DFT (r2SCAN) gives BiRh₄P₃S₄ [P1, no. 1] (42% unlike-species pairs, P1 ordering) a hole mass (harmonic mean over directions) of 0.498 m_e and an energy relative to the R3 order of -8.453 meV/atom.
TASK predicts that InSeBr (indium selenide bromide) [P3m1, no. 156] (remark: doubtful) has a hole mass (harmonic mean over directions) of 0.548 m_e.
rMGGAC predicts that AlAsSiS [P3m1, no. 156] ((0001) biaxial strain, ε = -1%) has a hole mass (harmonic mean over directions) of 0.650 m_e and a median energy of the optical transitions of 5.738 eV.
DFT (PBEsol) gives ZnN₂O₆ [Pa3̄, no. 205] (ε_[110] = -0.8%, uniaxial) a hole mass (harmonic mean over directions) of 3.422 m_e, an energy relative to the unstrained cell of 0.149 meV/atom and a uniaxial stress, positive in tension of -0.290 GPa.